Within r2SCAN, the (110) facet of FePd₂Zn in P4/mmm (t_film = 7.8 Å) is found to have a theoretical band gap Eg of 0.00 eV.